DFT results

crystal; system; theory; effective coordination number of hydrogen; mean bond length at H sites [angstrom]
Al- and H-doped o-ZrO2 (Pca2₁), Al on 6.25% of cation sites and H on 3.12% of anion sites; 0 GPa, Zr30Al2O62H2 quasirandom supercell, single configuration; r2SCAN+rVV10; 2.9; 2.049